DFT results

At the DFT-r2SCAN level, UAu2Al (Pnma) shows an average Bader volume of U of 21.9 Å3, an average Bader volume of Au of 25.7 Å3 and an average Bader volume of Al of 9.2 Å3.